Calculated properties

Al2 Au1 Ti3 in Cmmm, no. 65, (100) slab, 7.8 Å thick film
functional: HSE06 hybrid DFT
density of states within about 0.2 eV of the Fermi level: 0.633 states/eV per atom